Calculated properties

Compound & Symmetry & System & Functional & Remark & Result \\
\hline
Li4PCl & R-3m & - & DFT-PBEsol & - & CBM effective mass 0.31 m₀ \\
hausmannite (Mn$_3$O$_4$) & - & N at the O position, 1 in 16 & DFT-PBE & not the ground state & unit cell dimension a 5.835 Å; length of lattice vector c 9.389 Å; average distance from the dopant site to its 3 nearest neighbors 1.968 Å; relative variation of the volume per atom -1.857 % \\
Heusler Ni$_2$MnSn & - & Mg at the Mn position, 25% Mg & DFT-PBEsol & - & unit cell dimension a 5.991 Å; average distance from the dopant site to its 8 nearest neighbors 2.650 Å; relative variation of the volume per atom 1.505 % \\
phenacite-type Ge$_3$N$_4$ & - & (0001) surface, 6.2 Å film & DFT (LDA) & - & E$_{vac}$ − E$_{CBM}$ 5.57 eV \\